Computed values

rocksalt lithium fluoride, partner: Li(001), face: (1 1 0); PBEsol; work of adhesion to Li(001) (PBEsol) 0.60 J/m^2; PBEsol wetting ratio with Li(001) 0.62; interface energy with Li(001) (PBEsol) 0.71 J/m^2